According to DFT-PBEsol, Pb on the Sn site (PbSn) in SnGe₂Si₅ (Amm2, orthorhombic) (1 in every 4 substituted) has a ΔE_sub of 0.8 eV.
According to rev-vdW-DF2, Sb substituting for Se (site 4 of 7) in Hf2Zr3Se7Te3 (P1) (1 in 14) (remark: doubtful: it includes the strain energy of another functional's geometry) has a ΔE_sub of 2.2 eV.
According to OFR2, Hf on the La site (HfLa) in Al₆Zn₃La₂ (P31m, trigonal) (1 in every 6 substituted) (remark: doubtful: it includes the strain energy of another functional's geometry) has a ΔE_sub of 2.0 eV.
According to DFT-PBEsol, Ag on the Cu site (Ag_Cu) in Ga₂CuV (P4/mmm, tetragonal) (1 in every 8 substituted) has a ΔE_sub of 0.7 eV.
According to DFT (LDA), Ag on the Rh site (Ag_Rh) in AuRhV₃ (I4mm, tetragonal) (1 in every 5 substituted) (remark: doubtful: it includes the strain energy of another functional's geometry) has a ΔE_sub of 1.1 eV.
According to DFT-HSE06, Mn on the Mo site (MnMo) in MoTa₅ (P3̄m1, trigonal) (1 in every 6 substituted) has a ΔE_sub of 2.1 eV.
According to BEEF-vdW, Hf substituting for Np in NpN (Fm-3m) (1 in 16) (remark: doubtful: it includes the strain energy of another functional's geometry) has a ΔE_sub of -1.0 eV.
At the DFT-HSE06 level, Ni substituting for Co in a sheet of CoO2 (1 in 12) (remark: doubtful: it includes the strain energy of another functional's geometry) shows a ΔE_sub of 0.5 eV.